With MS2, we obtain for BaPb3 (R-3m) (+0.8% biaxial strain in the (0001) plane) a DOS near EF (about ±0.4 eV) of 0.500 states/eV per atom.
With PBEsol, we obtain for PbSnSi₄CGe₅ (No. 146) (+2.4% (0001) biaxial strain, out-of-plane dimension fixed) a DOS near EF (about ±0.4 eV) of 0.211 states/eV per atom, a strain energy per atom of 11.60 meV atom⁻¹ and a mean in-plane stress σ∥ (positive = tensile) of 3.599 GPa.
With PBEsol, we obtain for W₅Se₈ (No. 12) a DOS near EF (about ±0.4 eV) of 0.525 states/eV per atom.
Calculations on ordered HgSnAs₀.₅Sb₁.₅ (No. 8) with r2SCAN yield a DOS near EF (about ±0.4 eV) of 0.138 states/eV per atom and a relative energy E_rel (reference: C2 ordering) of 27.99 meV atom⁻¹.
With SCAN, we obtain for pyrite-type PdS₂ (No. 205) (4 GPa) a DOS near EF (about ±0.4 eV) of 0.539 states/eV per atom.
With r2SCAN, we obtain for Au₂Cr (No. 62) (6 GPa) a DOS near EF (about ±0.4 eV) of 0.490 states/eV per atom and a maximum atom-resolved spin moment of 3.741 μ_B.
With r2SCAN+rVV10, we obtain for Pd₁₈Cr₂MgLi₃ (No. 107) (remark: not the ground state) a DOS near EF (about ±0.4 eV) of 0.949 states/eV per atom, a degree of spin polarisation around EF of 23.23 % and a maximum atom-resolved spin moment of 3.435 μ_B.
With LAK, we obtain for GaHgIr₂ (No. 131) a DOS near EF (about ±0.4 eV) of 0.398 states/eV per atom.
With WC, we obtain for PbAg₆Mg₅ (No. 71) a DOS near EF (about ±0.4 eV) of 0.278 states/eV per atom.
Calculations on CoCrMn₁₄ (No. 123) with PBEsol yield a DOS near EF (about ±0.4 eV) of 1.435 states/eV per atom.
With LDA, we obtain for ordered Cd₂SnS₀.₅Te₂.₅ (No. 156) (same cell size and shape as Pb₄Sn₂STe₅) a DOS near EF (about ±0.4 eV) of 0.206 states/eV per atom.
With AM05, we obtain for Lu₆Se₅ (No. 12) a DOS near EF (about ±0.4 eV) of 0.514 states/eV per atom.
With vdW-DF2, we obtain for Sn₃NbS₂Se₆ (No. 10) a DOS near EF (about ±0.4 eV) of 0.279 states/eV per atom.
Calculations on TiCo6Ge6 (P6/mmm) with PBEsol yield a DOS near EF (about ±0.4 eV) of 0.769 states/eV per atom.
With OFR2, we obtain for Y3Ni4Pb4 (Immm) a DOS near EF (about ±0.4 eV) of 0.695 states/eV per atom.
Calculations on MoMg₃N₃ (No. 63) with WC yield a DOS near EF (about ±0.4 eV) of 0.129 states/eV per atom.
With LDA, we obtain for Ga₂CuPd₄Mn (No. 123) a DOS near EF (about ±0.4 eV) of 0.416 states/eV per atom and a maximum atom-resolved spin moment of 3.495 μ_B.
With rev-vdW-DF2, we obtain for Al₃FeRu₄ (No. 123) a DOS near EF (about ±0.4 eV) of 0.662 states/eV per atom and a maximum atom-resolved spin moment of 2.274 μ_B.
Calculations on GaMn₆ZrSi₅ (No. 187) with PBEsol+SOC yield a DOS near EF (about ±0.4 eV) of 0.741 states/eV per atom, a maximum atom-resolved spin moment of 1.767 μ_B and a magnitude of the largest atomic orbital magnetic moment of 0.022 μ_B.
Calculations on Ti2Co5NiAl4 (I4/mmm) with r2SCAN yield a DOS near EF (about ±0.4 eV) of 0.671 states/eV per atom.
With HISS, we obtain for Bi₃Ba₆N₂ (No. 139) (remark: doubtful: it relaxed to a cell whose proportions differ from the given one's by over 8%) a DOS near EF (about ±0.4 eV) of 0.494 states/eV per atom.
Calculations on C₁₂H₁₂Br₄CuN₂ (No. 2) ((100)-plane biaxial strain: +1.6%) with PBEsol+D3(BJ) (remark: doubtful: a missing or small moment may come from starting with too little spin, or none) yield a DOS near EF (about ±0.4 eV) of 0.093 states/eV per atom.
Calculations on Au₂Sr₄O (No. 11) with r2SCAN yield a DOS near EF (about ±0.4 eV) of 0.456 states/eV per atom.
Calculations on FePdSrSb₂ (No. 22) with PBEsol yield a DOS near EF (about ±0.4 eV) of 0.593 states/eV per atom and a maximum atom-resolved spin moment of 2.301 μ_B.